{"formula": "bare Cu(111)", "case": "HfCl4 adsorbed on a full inhibitor layer of CF3C2H4SH (bound by CF3C2H4SH → C3H4SF3* + ½ H2; 6.1 per nm²), 1.48 nm² cell", "xc": "r²SCAN+rVV10", "smallest separation between an Cl atom of the molecule and an F atom of an inhibitor [Å]": 3.26, "precursor Hf height above the top non-hydrogen atom of the undisturbed layer [Å]": 3.1, "sum of the Bader net atomic charges over the adsorbed molecule [e]": 0.03}